{"compound": "LuAgSn(10-10)", "space_group": "P6₃mc", "system": "film thickness 8.0 Å", "method": "r2SCAN+SOC", "calculated band gap [eV]": 0.00}
{"compound": "Mg3Ag4Al", "space_group": "I4/mmm", "system": "Ca substituting for Mg (14-fold site), 1 in 15", "method": "hybrid DFT (HSE06)", "density of states within about 0.4 eV of the Fermi level [states/eV per atom]": 0.220}
{"compound": "1T-tantalum(IV) sulfide", "space_group": "P-3m1", "system": "tin on the tantalum site (Sn_Ta), substituted fraction x = 1/18", "method": "HISS", "remark": "doubtful: the cells may differ in a second way, such as a distortion that only some of them made, so their differences needn't come from the stated change", "density of states within about 0.4 eV of the Fermi level [states/eV per atom]": 0.324}
{"compound": "KYSiSe₂S₂", "space_group": "P2₁", "method": "DFT (r2SCAN)", "hole mass (harmonic mean over directions) [m_e]": 1.621, "energy of mixing from KYSiS4 and KYSiSe4 in the P21 structure [meV/atom]": 3.271}
{"compound": "CdGeN₂ (cadmium germanium nitride)", "system": "slab model of the (010) surface, ~14 Å thick, indexed on the ordered crystal's axes, outermost Cd replaced by Hg", "method": "DFT (PBEsol)", "mean distance to the nearest neighbour [Å]": 1.928, "height between the outermost atoms [Å]": 12.66, "distance from a replaced site to the nearest atom of the rest of the film [Å]": 2.122}
{"compound": "Ni₅Sb₂", "space_group": "P-1", "method": "HSE12", "density of states within about 0.4 eV of the Fermi level [states/eV per atom]": 0.376}
{"compound": "VMo(110)", "space_group": "Pm-3m", "system": "film thickness 6.4 Å", "method": "DFT (PBEsol)", "work function [eV]": 4.79}
{"compound": "SnGeO4", "space_group": "I41md", "system": "(100) surface, 9.8 Å film", "method": "DFT (r2SCAN)", "remark": "doubtful: the cell isn't fully relaxed", "ionization energy [eV]": 7.41}